DFT results

We ran MACE-MPA-0 (machine-learned potential) on Y2Mn2Ga (Cmmm) (remark: without LO-TO splitting) and found that its highest Γ-point phonon frequency is 213 cm⁻¹.
We ran PET-OMat-S (machine-learned potential) on BaEu$_4$Na (No. 123) (remark: without LO-TO splitting) and found that its highest Γ-point phonon frequency is 127 cm⁻¹.
When Cd$_2$Hg$_2$Se$_3$Te (No. 156) is calculated with Stillinger-Weber (force field) (remark: without LO-TO splitting), the highest Γ-point phonon frequency is 246 cm⁻¹.
We ran r2SCAN on KMgPCl6 (P312) (remark: without LO-TO splitting) and found that its highest Γ-point phonon frequency is 366 cm⁻¹.
We ran PBEsol on Sc$_2$S$_2$Te (No. 71) (remark: without LO-TO splitting) and found that its highest Γ-point phonon frequency is 331 cm⁻¹.
When Tl$_2$SCl$_4$IBr (No. 107) is calculated with r2SCAN (remark: without LO-TO splitting), the highest Γ-point phonon frequency is 325 cm⁻¹.
When SrSnSSe (No. 25) is calculated with PET-OMat-S (machine-learned potential) (remark: without LO-TO splitting), the highest Γ-point phonon frequency is 191 cm⁻¹.
We ran N12 on MgYAlPb2 (P3m1) (remark: without LO-TO splitting) and found that its highest Γ-point phonon frequency is 228 cm⁻¹.
When BeCd$_3$TeS$_3$ (No. 160) is calculated with r2SCAN (remark: without LO-TO splitting), the highest Γ-point phonon frequency is 444 cm⁻¹.
When MgCdGe$_2$As$_4$ (No. 82) is calculated with r2SCAN (remark: without LO-TO splitting), the highest Γ-point phonon frequency is 294 cm⁻¹.
We ran HSE06+D3 on Sb2Se2Te (R-3m) (remark: without LO-TO splitting) and found that its highest Γ-point phonon frequency is 206 cm⁻¹.
We ran LDA on Zn$_2$C (No. 164) (remark: without LO-TO splitting) and found that its highest Γ-point phonon frequency is 459 cm⁻¹.
We ran PBEsol on RbCa2Cl5 (Immm) (at 3 GPa) (remark: without LO-TO splitting) and found that its highest Γ-point phonon frequency is 293 cm⁻¹.
We ran PET-MAD-S 1.6 (machine-learned potential) on BAl$_5$N$_4$P$_2$ (No. 156) (remark: without LO-TO splitting) and found that its highest Γ-point phonon frequency is 834 cm⁻¹.
We ran PBEsol on PrFeSi (P4/nmm) (remark: without LO-TO splitting) and found that its highest Γ-point phonon frequency is 390 cm⁻¹.
When LiSnAs (R-3m) is calculated with r2SCAN (remark: without LO-TO splitting), the highest Γ-point phonon frequency is 332 cm⁻¹.
We ran PET-OMAD-S (machine-learned potential) on iron arsenic sulfide (No. 14) (under 1.5 GPa) (remark: without LO-TO splitting) and found that its highest Γ-point phonon frequency is 467 cm⁻¹.
We ran PET-OMat-S (machine-learned potential) on Pd$_2$AgSn (No. 123) (remark: without LO-TO splitting) and found that its highest Γ-point phonon frequency is 152 cm⁻¹.
When SrNiZnAl$_2$ (No. 107) is calculated with PBEsol (remark: without LO-TO splitting), the highest Γ-point phonon frequency is 296 cm⁻¹.
We ran PET-MAD-S 1.6+D3(BJ) (machine-learned potential) on In$_5$P$_3$As$_2$ (No. 44) (remark: without LO-TO splitting) and found that its highest Γ-point phonon frequency is 334 cm⁻¹.
We ran PET-MAD-S 1.6+D3(BJ) (machine-learned potential) on HfRuI$_6$ (No. 162) (remark: without LO-TO splitting) and found that its highest Γ-point phonon frequency is 198 cm⁻¹.
We ran MACE-MPA-0 (machine-learned potential) on Y$_2$ZnIn (No. 123) (remark: without LO-TO splitting) and found that its highest Γ-point phonon frequency is 137 cm⁻¹.
When SrCaLi2Sn2 (P-3m1) is calculated with PBEsol (remark: without LO-TO splitting), the highest Γ-point phonon frequency is 349 cm⁻¹.
We ran HSE06 on AuAgIn$_3$Sn (No. 25) (remark: without LO-TO splitting) and found that its highest Γ-point phonon frequency is 145 cm⁻¹.
When Ta2W2Cu (C2/m) is calculated with HSE06 (remark: without LO-TO splitting), the highest Γ-point phonon frequency is 181 cm⁻¹.
When Ba$_2$IrNi (No. 160) is calculated with HSE06+D3(BJ) (remark: doubtful: the run may have ended in a false, metastable or unconverged electronic or spin state; without LO-TO splitting), the highest Γ-point phonon frequency is 162 cm⁻¹.
We ran PBEsol on Al$_2$ZnGeO$_6$ (No. 146) (remark: without LO-TO splitting) and found that its highest Γ-point phonon frequency is 705 cm⁻¹.
We ran HSE06 on LaPdGe$_2$Si (No. 107) (remark: without LO-TO splitting) and found that its highest Γ-point phonon frequency is 332 cm⁻¹.
We ran r2SCAN on CsYSTe (R3m) (remark: without LO-TO splitting) and found that its highest Γ-point phonon frequency is 234 cm⁻¹.
When TiTaCo$_2$Ge$_2$ (No. 99) (same cell size and shape as TiTaV$_2$Ge$_2$) is calculated with SevenNet-0 (machine-learned potential) (remark: without LO-TO splitting), the highest Γ-point phonon frequency is 227 cm⁻¹.
When CsAcSSe (No. 160) is calculated with r2SCAN (remark: without LO-TO splitting), the highest Γ-point phonon frequency is 204 cm⁻¹.
When CsC$_2$O$_2$ (No. 12) (+1.2% [010] uniaxial strain) is calculated with r2SCAN (remark: without LO-TO splitting), the highest Γ-point phonon frequency is 1788 cm⁻¹.